Computed values

Calculations on Ta2CTe2 [R-3m] with r²SCAN+rVV10 yield an ε_2 at 3 eV excluding the intraband (Drude) term of 15 and an ε_2 at 5 eV excluding the intraband (Drude) term of 10.